compound; space group; method; remark; result; observed
Hf2Ta3C5; R-3m, #166; PW91; -; density of states within about 0.2 eV of the Fermi energy 0.255 states/eV per atom; -
NiAgPt2; P4/mmm, #123; GGA-PBE; -; "density of states within about 0.2 eV of the Fermi energy 0.988 states/eV per atom; average band velocity magnitude at EF 3.566 10⁵ m/s; spin polarization near EF -27.13 %; highest spin moment of any atom 0.679 μ_B; orientationally averaged unscreened plasma frequency 5.918 eV; Drude ħω_p (ab-plane component) 6.225 eV"; -
rock-salt TiN; Fm-3m, #225; GGA-PBE; -; "density of states within about 0.2 eV of the Fermi energy 0.425 states/eV per atom; average band velocity magnitude at EF 7.027 10⁵ m/s; Hill-averaged shear modulus GH 184.9 GPa; Hill Young's modulus EH 453.4 GPa; C11 571.2 GPa; C12 128.3 GPa"; shear modulus 176.2 GPa, Young's modulus 350 GPa, C11 625 GPa (cubic), C12 165 GPa (cubic)
PtCoO2; R-3m; DFT-LDA; doubtful; "density of states within about 0.2 eV of the Fermi energy 0.155 states/eV per atom; average band velocity magnitude at EF 6.595 10⁵ m/s"; -